formula; method; remark; result
gas-phase ligand-exchange reaction Ta(CH₃)₃Cl₂ + Zn(C₂H₅)₂ → Ta(C₂H₅)(CH₃)₂Cl₂ + Zn(C₂H₅)(CH₃); ωB97M-V//ωB97X-D3(BJ); "not checked against measurements; DFT didn't confirm the whole path"; TS enthalpy at 298 K relative to separated reactants (singlet pathway, step 2 of 2) 11.0 kJ mol⁻¹
the gas-phase protolysis MoO(NH2)2Cl2 + NH3 → MoO(NH2)3Cl + HCl; ωB97M-V//ωB97X-D3(BJ); "this method missed its lab check on activation energies; a lower saddle may exist"; TS enthalpy at 298 K relative to separated reactants (singlet pathway, step 1 of 2) 40.5 kJ mol⁻¹